compound & space group & case & theory & result \\
\hline
TiW(010) surface & Cmme, no. 67 & 9.1 Å thick film & TASK & average DOS within approximately ±0.2 eV of the Fermi level 1.149 states/eV per atom \\
SnSi$_{13}$ & I$\bar{4}$m2, no. 119 & neutral silicon vacancy (V$_\text{Si}$) (site 3 of 7), Sn-rich environment, 28 atoms per supercell & DFT (PBEsol) & defect formation enthalpy ΔH$_f$ 2.87 eV \\
Au$_3$Ag$_2$In$_4$ & P3m1, no. 156 & neutral silver-on-gold antisite defect (Ag$_\text{Au}$) (next to 1 Ag and 7 In), 36-atom simulation cell, with respect to the elemental phases & DFT (PBEsol) & defect formation enthalpy ΔH$_f$ 0.65 eV \\
silver metaborate(001) surface & C2/c, no. 15 & 11.4 Å thick film & TASK & theoretical energy gap 3.01 eV \\